Computed values

According to HSE06, Sr3Au2Zn2P4 (P-3m1) has a calculated Eg of 0.00 eV.
According to r2SCAN, NiAl5 (I4/mcm) has an atomic volume of 15.5 A^3/atom.
At the r2SCAN+rVV10 level, PbCdSnCl6 (P42nm) shows a hull distance of 70 meV atom⁻¹, a cohesive energy Ec of 3.05 eV atom⁻¹, a mass density of 4.06 g/cm^3 and a formation energy E_f calculated with spin–orbit coupling (SOC) of -1.261 eV atom⁻¹.
According to r2SCAN, MnPd9Sn2 (P4/mmm) has a DOS(EF) of 0.58 per eV per atom.
According to r2SCAN+rVV10, Cu3TiTe3Se (R3m) has a perceptual lightness L* of 68, a CIELAB a* of -5, a b* value of 7 and a chroma C* of 9.
According to r2SCAN+rVV10 shifted to the HSE06 gap, SrB2Se6 (Cmce) has a refractive index in the long-wavelength limit of 2.44, a clamped-ion dielectric permittivity ε(∞) of 5.96, a RI at 589 nm of 2.62, a birefringence in the long-wavelength limit of 0.247, a birefringence at 589 nm of 0.311 and an energy at which direct absorption first reaches 1 per micrometre of 2.87 eV.
According to r2SCAN, Mn2Ni3Zn (P4/mmm) has a volume magnetization μ0M of 1.58 T and a spin polarization P at the Fermi energy of -10 %.
According to HSE06, C5H7N9 (Pc) has a calculated Eg of 4.75 eV.
According to r2SCAN, V4W4Mo (I4/mmm) has a per-atom electron population of the occupied V(3d) states of 3.9, an occupied V 3d band centre relative to EF of -1.37 eV, a per-atom electron population of the occupied W(5d) states of 5.0, an occupied W 5d band centre relative to EF of -2.49 eV, a per-atom electron population of the occupied Mo(4d) states of 5.3 and an occupied Mo 4d band centre relative to EF of -2.80 eV.
At the r2SCAN+rVV10 level, MoSe4At (P-1) shows an atomic volume of 28.2 A^3/atom.
According to r2SCAN, RbIF2 (R-3m) has a me* of 0.90 m_0.
At the r2SCAN level, CoCr2SeS3 (Imm2) shows a total magnetic moment per atom of 0.43 μ_B/atom.